Calculated properties

Within DFT-PBE, Cd2InGa3O8 (R-3m) is found to have an arithmetic mean of the Voigt and Reuss shear moduli of 52.34 GPa, a VRH Young's modulus of 140.1 GPa, a highest phonon frequency at q = 0 for the cell used in the calculation of 633.3 cm⁻¹ and an energy relative to the composition-weighted average of CdIn<sub>2</sub>O<sub>4</sub> and CdGa<sub>2</sub>O<sub>4</sub> in their Fd-3m forms of 11.21 meV/atom.
Within MACE-MPA-0 (machine-learned potential), MoWSi<sub>4</sub> (C2/m, #12) is found to have an arithmetic mean of the Voigt and Reuss shear moduli of 188.0 GPa and a VRH Young's modulus of 460.4 GPa.
Within DFT-PBEsol, Hg3ZnSeSTe2 (Cm) is found to have an arithmetic mean of the Voigt and Reuss shear moduli of 16.02 GPa, a VRH Young's modulus of 43.37 GPa, a highest phonon frequency at q = 0 for the cell used in the calculation of 250.1 cm⁻¹, an energy relative to the composition-weighted average of Hg<sub>3</sub>ZnSe<sub>2</sub>Te<sub>2</sub> and Hg<sub>3</sub>ZnS<sub>2</sub>Te<sub>2</sub> in their Cm forms of 3.083 meV/atom, a VRH Poisson's ratio of 0.353 and a longitudinal sound speed in the polycrystalline material of 3.082 km s⁻¹.
Cs<sub>4</sub>Br<sub>3</sub>Cl (Im-3m, #229) was studied in PET-OMat-S (machine-learned potential), where its arithmetic mean of the Voigt and Reuss shear moduli equals 6.68 GPa, its VRH Young's modulus equals 17.06 GPa, its highest phonon frequency at q = 0 for the cell used in the calculation equals 76.61 cm⁻¹, its energy relative to the composition-weighted average of CsCl and CsBr in their Pm-3m forms equals 4.844 meV/atom, its VRH Poisson's ratio equals 0.277 and its longitudinal sound speed in the polycrystalline material equals 2.308 km s⁻¹.